formula & system & functional & ballistic-limit conductance per cross-sectional area, current crossing the (001) plane [×10¹⁵ S/m²] & ballistic-limit conductance per cross-sectional area, current crossing the (110) plane [×10¹⁵ S/m²] & ballistic-limit conductance per cross-sectional area, current crossing the (111) plane [×10¹⁵ S/m²] \\
\hline
L21 Au2ScAl & r2SCAN structure & hybrid DFT (HSE06) & 0.665 & 0.690 & 0.737 \\